formula & space group & system & theory & remark & result \\
\hline
monoclinic HfO2 & P21/c & Mg on Hf's site next to W on Hf's site, in its lowest form at each charge & DFT-r2SCAN & the supercell may bias an open shell's anisotropy; not checked against measurements & biaxial strain coefficient of the formation energy ((001) plane, tensile strain positive) in charge state -2, Fermi energy at the valence-band maximum -1 meV/%; strain derivative of the defect formation energy under uniaxial tension along [100], charge state -2, Fermi level at the VBM -80 meV/% \\
α-Al$_2$O$_3$ & R$\bar{3}$c & substitutional Ga on the Al site neighboring substitutional La on the Al site, lowest-energy configuration for each charge state & DFT-HSE06 & the supercell may bias an open shell's anisotropy; not checked against measurements & biaxial strain coefficient of the formation energy ((001) plane, tensile strain positive) in charge state +1, Fermi energy at the valence-band maximum -570 meV/%; strain derivative of the defect formation energy for uniaxial stress along [100] (tensile strain positive), charge state +1, E$_F$ at the VBM, minimum over defect orientations -240 meV/%; formation energy change per unit tensile strain under [100] uniaxial stress, highest value over orientations, q = +1, E$_F$ at the valence band maximum -169 meV/% \\